Calculated properties

| formula | symmetry | theory | result |
|---|---|---|---|
| RbLaSe₄ | #125 | r²SCAN+rVV10 | d_NN(Se–Se) 2.40 Å; minimum La–Se interatomic distance 3.11 Å; minimum Rb–Se interatomic distance 3.54 Å |
| Ba2Pd3PtGa4 | P-4m2 | DFT-r2SCAN | minimum Pd–Ga interatomic distance 2.55 Å; minimum Pt–Ga interatomic distance 2.55 Å; minimum Ba–Pd interatomic distance 3.43 Å |
| CdPtSn₂O₆ | #65 | DFT-r2SCAN | minimum Pt–O interatomic distance 2.00 Å; minimum Sn–O interatomic distance 2.07 Å; minimum Cd–O interatomic distance 2.35 Å |
| Pa₃TeBr₇ | #156 | r²SCAN+rVV10 | minimum Pa–Br interatomic distance 2.87 Å; minimum Pa–Te interatomic distance 3.04 Å |
| BaSr₄Al₉ | #166 | DFT-r2SCAN | d_NN(Al–Al) 2.69 Å; minimum Sr–Al interatomic distance 3.35 Å; minimum Ba–Al interatomic distance 3.76 Å |
| Sc₃MgZr₄ | #2 | DFT-r2SCAN | minimum Sc–Zr interatomic distance 3.00 Å; d_NN(Zr–Zr) 3.04 Å; minimum Sc–Mg interatomic distance 3.10 Å; d_NN(Sc–Sc) 3.13 Å |
| bcc V | - | DFT-r2SCAN | d_NN(V–V) 2.58 Å |
| Sc₃Ru₂In | #123 | DFT-r2SCAN | minimum Sc–Ru interatomic distance 2.72 Å; minimum Sc–In interatomic distance 3.10 Å |
| Y₂IrSn₄ | #38 | DFT-r2SCAN | minimum Ir–Sn interatomic distance 2.54 Å; d_NN(Sn–Sn) 2.92 Å; minimum Y–Sn interatomic distance 3.19 Å |
| RbBrCl₆ | #12 | r²SCAN+rVV10 | d_NN(Cl–Cl) 2.04 Å; minimum Br–Cl interatomic distance 2.40 Å; minimum Rb–Cl interatomic distance 3.28 Å |
| CoFeSe4 | P2/m | r²SCAN+rVV10 | minimum Co–Se interatomic distance 2.37 Å; minimum Fe–Se interatomic distance 2.42 Å |
| La₃Ir₂PtZn₃ | #189 | DFT-r2SCAN | minimum Pt–Zn interatomic distance 2.65 Å; minimum Ir–Zn interatomic distance 2.89 Å; minimum La–Ir interatomic distance 2.99 Å |
| FeIr | #62 | DFT-r2SCAN | minimum Fe–Ir interatomic distance 2.61 Å |
| C₁₄H₁₂O₄ | #2 | r²SCAN+rVV10 | minimum H–O interatomic distance 0.98 Å; minimum C–H interatomic distance 1.08 Å; minimum C–O interatomic distance 1.23 Å; d_NN(C–C) 1.38 Å |
| Ca2FeRhO6 | P-1 | r²SCAN+U | minimum Rh–O interatomic distance 1.94 Å; minimum Fe–O interatomic distance 1.97 Å; minimum Ca–O interatomic distance 2.29 Å |
| NaLi₂Np₃S₆ | #12 | DFT-r2SCAN | minimum Np–S interatomic distance 2.78 Å; minimum Li–S interatomic distance 2.80 Å; minimum Na–S interatomic distance 2.86 Å |
| Cs₂Pt(CN)₄Br₂ | #15 | DFT-r2SCAN | minimum C–N interatomic distance 1.16 Å; minimum Pt–C interatomic distance 2.00 Å; minimum Pt–Br interatomic distance 2.51 Å; minimum Cs–N interatomic distance 3.15 Å |
| NbMnGaC | #164 | DFT-r2SCAN | minimum Mn–C interatomic distance 2.02 Å; minimum Nb–C interatomic distance 2.16 Å; minimum Mn–Ga interatomic distance 2.69 Å |
| Rb₃Li₂VF₈ | #164 | r²SCAN+U | minimum Li–F interatomic distance 1.72 Å; minimum V–F interatomic distance 1.94 Å; minimum Rb–F interatomic distance 2.59 Å |
| Ag₃MoI₂Br₆ | #12 | r²SCAN+U+rVV10 | minimum Mo–Br interatomic distance 2.59 Å; minimum Ag–I interatomic distance 2.78 Å |
| Ni₅(TeO₃)₄Br₂ | #15 | r²SCAN+U+rVV10 | minimum Te–O interatomic distance 1.84 Å; minimum Ni–O interatomic distance 2.00 Å; minimum Ni–Br interatomic distance 2.58 Å |
| Cs3DyEr2Se6 | C2/m | r²SCAN+rVV10 | minimum Er–Se interatomic distance 2.86 Å; minimum Dy–Se interatomic distance 2.87 Å; minimum Cs–Se interatomic distance 3.55 Å |
| Zn₆InGa₁₂ | #166 | DFT-r2SCAN | minimum Zn–Ga interatomic distance 2.68 Å; minimum In–Ga interatomic distance 2.85 Å |
| HfCrAl | #74 | DFT-r2SCAN | d_NN(Cr–Cr) 2.59 Å; minimum Cr–Al interatomic distance 2.62 Å; minimum Hf–Cr interatomic distance 3.04 Å |
| La₂GaAs | #63 | r²SCAN+rVV10 | d_NN(Ga–Ga) 2.66 Å; minimum La–As interatomic distance 3.02 Å |
| Tl3Cd2F7 | I4/mmm | DFT-r2SCAN | minimum Cd–F interatomic distance 2.21 Å; minimum Tl–F interatomic distance 2.59 Å |
| La₁₁Pt₄In₉ | #65 | DFT-r2SCAN | minimum La–Pt interatomic distance 2.95 Å; d_NN(In–In) 3.05 Å; minimum Pt–In interatomic distance 3.07 Å; minimum La–In interatomic distance 3.37 Å |
| KWCl6 | C2/c | r²SCAN+U+rVV10 | minimum W–Cl interatomic distance 2.32 Å; minimum K–Cl interatomic distance 3.37 Å |
| TlInSiF₆ | #156 | DFT-r2SCAN | minimum Si–F interatomic distance 1.70 Å; minimum In–F interatomic distance 2.88 Å; minimum Tl–F interatomic distance 2.95 Å |
| LiEuTiO₄ | #57 | DFT-r2SCAN | minimum Ti–O interatomic distance 1.77 Å; minimum Li–O interatomic distance 1.98 Å; minimum Eu–O interatomic distance 2.27 Å |
| Mg₅Sn₂ | #63 | DFT-r2SCAN | minimum Mg–Sn interatomic distance 2.87 Å |
| LaNi₃Zn₉ | #12 | DFT-r2SCAN | d_NN(Ni–Ni) 2.47 Å; minimum Ni–Zn interatomic distance 2.47 Å; minimum La–Zn interatomic distance 3.07 Å |